DFT results

GaInS₂ [P6̄m2, No. 187] / PET-OMat-S+D3(BJ) (machine-learned potential) / minimum optical phonon frequency ω_min at the Γ point (imaginary modes negative) 21.91 1/cm
titanium orthosilicate (TiSiO₄) [F4̄3m, No. 216], under 2 GPa pressure / PBEsol / minimum optical phonon frequency ω_min at the Γ point (imaginary modes negative) -77.86 1/cm / one-third of the trace of the high-frequency dielectric tensor 2.587 / n_avg (long-wavelength limit, mean over directions) 1.608 / birefringence n_∥ − n_⊥ relative to the optic axis 0.000
half-Heusler magnesium silver antimonide / PBEsol / minimum optical phonon frequency ω_min at the Γ point (imaginary modes negative) 137.7 1/cm
B1 scandium monosulfide, (110) in-plane biaxial strain of +0.75% / r2SCAN / minimum optical phonon frequency ω_min at the Γ point (imaginary modes negative) 299.9 1/cm
zirconium diselenide (ZrSe₂), atomically thin sheet / PW91 / minimum optical phonon frequency ω_min at the Γ point (imaginary modes negative) 96.60 1/cm
CdHgTe₂ [P3m1, No. 156], ε_[112̄0] = +1%, uniaxial / r2SCAN / minimum optical phonon frequency ω_min at the Γ point (imaginary modes negative) 22.04 1/cm
iron selenide (FeSe), atomically thin sheet, ε_biax = +1% in plane / MACE-MPA-0 (machine-learned potential) / minimum optical phonon frequency ω_min at the Γ point (imaginary modes negative) 103.4 1/cm
AsGaNi [F4̄3m, No. 216] / LDA / minimum optical phonon frequency ω_min at the Γ point (imaginary modes negative) 177.3 1/cm